DFT results

compound; symmetry; method; net magnetic moment [μB/atom]
KZnGaAs2; Pnma, no. 62; HSE06+D3; 0.00
Y3AuO; Cmcm, no. 63; DFT (r2SCAN); 0.00
K2In2BiAs; P4mm, no. 99; r²SCAN+rVV10; 0.00
Mg2AsI6Br; P-3, no. 147; hybrid DFT (HSE06); 0.00